{"formula": "pentatitanium trisilicide", "sg": "P63/mcm", "case": "structure from r2SCAN relaxation", "xc": "RPA", "E_coh [eV per atom]": 5.28}
{"formula": "eta-AuSn4", "sg": "Ccce", "xc": "r²SCAN+rVV10", "E_coh [eV per atom]": 3.55}
{"formula": "ZnMoO4", "sg": "P-1", "xc": "r²SCAN+rVV10", "E_coh [eV per atom]": 5.17}
{"formula": "L12 NbRh3", "xc": "r²SCAN", "E_coh [eV per atom]": 6.26}
{"formula": "chalcopyrite CdSnAs2", "sg": "I-42d", "xc": "r²SCAN", "E_coh [eV per atom]": 2.72}
{"formula": "lanthanum oxide bromide", "sg": "P4/nmm", "xc": "r²SCAN", "E_coh [eV per atom]": 6.00}
{"formula": "LaRh", "sg": "Cmcm", "xc": "r²SCAN", "E_coh [eV per atom]": 5.45}
{"formula": "YAu2", "sg": "I4/mmm", "xc": "r²SCAN", "E_coh [eV per atom]": 4.57}
{"formula": "C40 vanadium disilicide", "xc": "r²SCAN", "E_coh [eV per atom]": 5.13}
{"formula": "C15 LuFe2", "sg": "Fd-3m", "case": "on the r2SCAN structure", "xc": "RPA", "E_coh [eV per atom]": 4.25}
{"formula": "strontium boride", "sg": "Pm-3m", "xc": "r²SCAN", "E_coh [eV per atom]": 6.09}
{"formula": "alpha-tristrontium phosphate", "xc": "r²SCAN", "E_coh [eV per atom]": 5.84}
{"formula": "Zr2InC MAX phase", "xc": "r²SCAN", "E_coh [eV per atom]": 6.18}
{"formula": "CeWO4Cl", "sg": "Pc", "xc": "r²SCAN", "E_coh [eV per atom]": 6.36}
{"formula": "weissbergite (thallium antimony disulfide)", "sg": "P-1", "xc": "r²SCAN", "E_coh [eV per atom]": 3.04}
{"formula": "Co2B", "sg": "I4/mcm", "case": "on the r2SCAN structure", "xc": "RPA", "E_coh [eV per atom]": 4.82}
{"formula": "In2BP3O12", "sg": "P63/m", "xc": "r²SCAN+rVV10", "E_coh [eV per atom]": 5.49}
{"formula": "Li2O", "sg": "Fm-3m", "case": "on the r2SCAN structure", "measured": "cohesive energy = 3.99 eV per atom (atomization enthalpy at 298 K, from measured heats, thermochemical cycle)", "xc": "diffusion Monte Carlo", "E_coh [eV per atom]": 4.00}
{"formula": "CZSiS", "sg": "Pmn21", "xc": "r²SCAN", "E_coh [eV per atom]": 3.90}
{"formula": "RhSn2", "sg": "I4/mcm", "xc": "r²SCAN", "E_coh [eV per atom]": 4.34}
{"formula": "YAg", "sg": "Pm-3m", "xc": "r²SCAN+rVV10", "E_coh [eV per atom]": 4.07}
{"formula": "CuP2", "sg": "P21/c", "xc": "r²SCAN", "E_coh [eV per atom]": 3.72}
{"formula": "sodium iridate", "sg": "C2/m", "xc": "r²SCAN+rVV10", "E_coh [eV per atom]": 4.47}
{"formula": "kesterite-type copper zinc tin sulphide", "xc": "r²SCAN", "E_coh [eV per atom]": 3.62}
{"formula": "YGa", "sg": "Cmcm", "case": "structure from r2SCAN relaxation", "xc": "RPA", "E_coh [eV per atom]": 4.25}
{"formula": "rock-salt NaBr", "sg": "Fm-3m", "measured": "cohesive energy = 3.01 eV per atom (heats of formation)", "xc": "r²SCAN", "E_coh [eV per atom]": 3.02}
{"formula": "rubidium graphite", "sg": "Fddd", "xc": "r²SCAN+rVV10", "E_coh [eV per atom]": 7.00}
{"formula": "Hg3AsS4Cl", "sg": "P63mc", "xc": "r²SCAN", "E_coh [eV per atom]": 2.26}
{"formula": "MnP-type platinum monogermanide", "case": "structure from r2SCAN relaxation", "xc": "RPA", "E_coh [eV per atom]": 5.17}
{"formula": "tetraberyllium boride", "sg": "P4/nmm", "xc": "r²SCAN+rVV10", "E_coh [eV per atom]": 4.38}
{"formula": "brannerite-type magnesium metavanadate", "sg": "C2/m", "case": "structure from r2SCAN relaxation", "xc": "diffusion Monte Carlo", "E_coh [eV per atom]": 5.51}
{"formula": "eitelite Na2Mg(CO3)2", "xc": "r²SCAN", "E_coh [eV per atom]": 5.31}